First-principles data

a single Bi adatom on Pt(100) was studied in r2SCAN+rVV10, where its d(ad–Pt), shortest, most stable site equals 2.72 Å, its z<sub>ad</sub> − z<sub>top</sub>(clean) at the lowest-energy site equals 1.90 Å, its Bader charge at the most stable site equals 0.77 e and its Hirshfeld spin moment (absolute value) of the adsorbed atom at its global-minimum adsorption site equals 0.00 μ_B.